DFT results

W3Mo2 (space group Fmmm) by EAM (force field) → volume 15.8 Å³/atom